crystal, symmetry, system, method, remark, result
FeIr3Ga2, P4/mmm, "(101) surface, 5.7 Å film", GGA-PBEsol, -, surface energy per unit area 2.4 J m⁻²
K₂MgC₂O₆, R-3m, "Ag-on-Mg substitution, 1 in 4", MS-PBEl, "doubtful: the moment doesn't fit the electron count, so bands are partly filled on this k-mesh", total magnetization of the cell 0.798 μB; maximum spin magnetic moment on a single atom 0.379 μB
Hf₃Si₂, P4/mbm, "Cd-on-Hf substitution (6-fold site), 1 in 18", GGA-PBEsol, -, density of states within about 0.4 eV of the Fermi energy 0.587 states/eV per atom
Ta₈VMo, Cm, -, GGA-PBEsol, -, density of states within about 0.4 eV of the Fermi energy 1.233 states/eV per atom; ΔH_mix relative to V₉Mo (C2/m) and Ta₉Mo (C2/m) 16.84 meV per atom
NbSn₃S₈, C2/m, "2D sheet, 1 layer", HSE06+D3(BJ), doubtful: it includes the strain energy of another functional's geometry, ΔH_f -0.6 eV/atom
Ga₈Se₃S₅, P3m1, "neutral S vacancy (site 3 of 5), 48-atom cell", DFT-LDA, -, calculated widest gap in the density of states around E_F 0.523 eV; calculated gap between the highest occupied and lowest unoccupied levels 0.523 eV
Sc2Co3Cu2Au2, Fmm2, -, GGA-PBEsol, -, V/N 14 A^3/atom
ZrTiPd₂ (110) surface, P4/mmm, 6.5 Å film, DFT-LDA, doubtful: it includes the strain energy of another functional's geometry, surface energy per unit area 1.9 J m⁻²
LiLa2ReO6, P21/c, "(010) surface, 11.3 Å film", r2SCAN meta-GGA, -, average nearest-neighbor distance 2.004 angstrom; slab thickness between the outermost nuclei 10.61 angstrom; minimum distance between any two atoms 1.747 angstrom
CuZnRhO₄, Imma, -, r2SCAN meta-GGA, -, density of states within about 0.4 eV of the Fermi energy 0.595 states/eV per atom
geikielite (magnesium metatitanate), R-3, "Mn-on-Ti substitution, 1 in 14", GGA-PBEsol, -, total magnetization of the cell 3 μB; maximum spin magnetic moment on a single atom 2.474 μB
Zr₃NbSi₄C₈, Pm, "P-on-C substitution (site 1 of 8), 1 in 16", r2SCAN+D3(BJ)-ATM+SOC, doubtful: it includes the strain energy of another functional's geometry, substitution energy 1.2 eV